First-principles data

We ran r2SCAN on BaAu3Al4 (P4/mmm, No. 123) and found that its electrons per atom (filled shells, Ba 5p) is 6.0, its band centre from the Fermi level (filled shells, Ba 5p) is -13.34 eV, its electrons per atom (filled shells, Au 5d) is 9.6, its band centre from the Fermi level (filled shells, Au 5d) is -5.55 eV, its electrons per atom (filled shells, Al 3p) is 2.3 and its band centre from the Fermi level (filled shells, Al 3p) is -3.62 eV. We ran r²SCAN shifted to the HSE06 gap on Na2Ba4Ru2O11 (Amm2) and found that its calculated onset above band gap is 0.00 eV, its onset of direct absorption at 10 per μm is 1.61 eV, its direct absorption at 589 nm is 0.67 per μm and its efficiency of an ideal solar cell 0.5 μm thick by direct absorption is 23.1 %. We ran r2SCAN on FeV4S8 (P63/mmc, No. 194) and found that its mean Bader charge (Fe) is 1.13 e, its mean Bader charge (V) is 1.46 e and its mean Bader charge (S) is -0.87 e. When CeFe4B4 (P42/n, No. 86) is calculated with r2SCAN, the electrons per atom (filled shells, B 2p) is 2.6 and the band centre from the Fermi level (filled shells, B 2p) is -3.99 eV.